Computed values

ZrV2HfSi4 [Pmm2, #25], under 4 GPa by r2SCAN → crystallographic density D_x 6.597 g/cm3, average nearest-neighbor distance 2.515 angstrom, average V-site bond length (12 nearest neighbors) 2.814 angstrom